First-principles data

[r2SCAN] monoclinic ZrO2 (P21/c), Ta on Zr's site next to a vacancy of Zr, charge -3 (remark: such values missed their lab check, which had only other elements): initial-state ΔBE(Zr 3d) vs. defect-free crystal (single atom at r = 3.3 Å from defect center) = -0.51 eV, initial-state ΔBE(Zr 3d) vs. defect-free crystal (single atom at r = 3.6 Å from defect center) = -0.81 eV, initial-state ΔBE(Zr 3d) vs. defect-free crystal (single atom at r = 4.3 Å from defect center) = -0.75 eV, initial-state ΔBE(Zr 3d) vs. defect-free crystal (single atom at r = 4.5 Å from defect center) = -0.55 eV, initial-state ΔBE(Zr 3d) vs. defect-free crystal (single atom at r = 5.0 Å from defect center) = -0.60 eV